First-principles data

compound, space group, case, functional, result, experimental value
SrCrHO2(112) surface, "P4/mmm, No. 123", -, the study of adsorption in HSE06+D4 (starting from r2SCAN's structures), energy of adsorption of CO from the D4-corrected HSE06 hybrid functional -0.09 eV, -
Ba2HfTiO6, "P4mm, No. 99", -, HSE06, theoretical E_gap 4.0 eV, "BaHf0.5Ti0.5O3 (alloy, amorphous): optical gap 4.6 eV (film, spectroscopic ellipsometry)"
KInSb4(012) surface, "Pnma, No. 62", -, r2SCAN+rVV10, surface energy γ 0.6 J m-2, -
CaLaNiFeO6, "Pc, No. 7", neutral O vacancy (V_O), r2SCAN, net moment change per monovacancy (ΔM_vac) 2 μ_B, -